Simulation summary

Within BLYP, the (11-20) surface of anti-CdCl2-type Cs2O (R-3m) (14.4 Å film) is found to have a valence band maximum below the vacuum level of 1.07 eV. Within PBE, In5PAs4(11-20) (#160) (6.4 Å film) is found to have a valence band maximum below the vacuum level of 4.86 eV. Within PBEsol, K2Se (#139) (under +1.5% of biaxial strain in the (001) plane) is found to have a computed widest band gap in the vicinity of the Fermi level of 2.043 eV and a computed HOMO-LUMO energy gap ΔE_HL of 2.043 eV. Within WC, Zr3Cu2Pd2Si2 (Amm2) is found to have a density of states within about 0.4 eV of the Fermi energy of 0.472 states/eV per atom. CuAlNCl (#156) was studied in PBE, where its single-crystal elastic constant C33 equals 201.6 GPa, its single-crystal elastic constant C44 equals 17.65 GPa, its Voigt-Reuss-Hill Poisson ratio ν_VRH equals 0.336, its polycrystalline longitudinal sound velocity equals 6.279 km/s, its S-wave velocity of the polycrystalline material equals 3.119 km/s and its Debye temperature Θ_D from the average sound velocity equals 430.1 K. A film, in (0001) orientation, of Mg3Sn (about 10 Å thick) was studied in revPBE (remark: doubtful), where its density of states within about 0.2 eV of the Fermi energy equals 0.369 states/eV per atom. InBiGaAlSb4(100) (#82) (12.8 Å film) was studied in MACE-MPA-0 (machine-learned potential), where its specific surface energy equals 0.35 J m-2. Within PBE, Si2C(100) (#44) (9.7 Å film) is found to have an E_vac − E_CBM of 4.83 eV. The (010) surface of TiO2 (Pnma) (3.8 Å film) was studied in RPBE, where its valence band maximum below the vacuum level equals 7.69 eV. Experiment gives TiO2 (phase not stated) an ionisation energy of 7.3 eV. The (110) surface of zinc-blende GaBi (F-43m) (9.1 Å film) was studied in PBE, where its mean nearest-neighbour (NN) spacing equals 2.779 Å, its slab thickness between the outermost nuclei equals 7.459 Å and its smallest interatomic separation equals 2.770 Å. A neutral Ge antisite on the C site in Ge2CO2 (#119) (25-atom cell) was studied in HSE06@PBE, where its computed widest band gap in the vicinity of the Fermi level equals 1.415 eV and its computed HOMO-LUMO energy gap ΔE_HL equals 1.415 eV. In4Al3GaS2Se6 (#156) was studied in PET-OMat-S+D3(BJ) (machine-learned potential), where its volume per atom equals 25.8 Å³/atom. Within PBE+D3(BJ), a freestanding sheet of ReSSe (#2) (1 layer) is found to have an E_vac − E_CBM of 3.94 eV. zinc blende InSb(110) (13.8 Å film) was studied in SevenNet-l3i5 (machine-learned potential), where its specific surface energy equals 0.28 J m-2. Fe3CoPdNi(010) (#38) (5.6 Å film) was studied in PBE, where its specific surface energy equals 2.12 J m-2. Within MACE-MPA-0+D3(BJ) (machine-learned potential), scheelite-type ThGeO4(001) (5.7 Å film) is found to have a specific surface energy of 1.15 J m-2. A sheet of HfZrS4 (P2/m) (1 layer) was studied in SevenNet-l3i5+D3(BJ) (machine-learned potential), where its energy of cleavage equals 0.38 J m-2. CdMgSTe(11-20) (#156) (4.3 Å film) was studied in HSE06@PBE, where its computed direct band gap equals 3.595 eV. Within r2SCAN, Ba2Sr2Hf3ZrO12 (#2) is found to have a density of 7.449 g/cc, a mean nearest-neighbour (NN) spacing of 2.203 Å, an a of 5.852 Å, a length of lattice vector b of 5.855 Å, a unit-cell parameter c of 8.254 Å and an average bond length from Hf to its 6 closest atoms of 2.077 Å. Within r2SCAN, alpha-V2O5(010) (11.7 Å film) is found to have a valence band maximum below the vacuum level of 6.90 eV. Within optB88-vdW, CuPt-ordered GaAlAs2(11-20) (16.0 Å film) is found to have a valence band maximum below the vacuum level of 5.32 eV. A neutral Ru vacancy in TaRuN (P4/nmm) (24-atom cell, from the pure elements) was studied in PBE, where its E_form equals 0.51 eV. The (010) surface of V2HfTa2C5 (Immm) (4.4 Å film) was studied in PBEsol, where its mean nearest-neighbour (NN) spacing equals 2.090 Å, its slab thickness between the outermost nuclei equals 2.345 Å and its smallest interatomic separation equals 2.029 Å. Within LDA, a neutral Cu antisite on the As site in EuCuAs (#194) (24-atom cell) is found to have a net magnetic moment of the simulation cell (spin only) of 56.26 Bohr magnetons and a maximum local spin moment of 6.550 Bohr magnetons.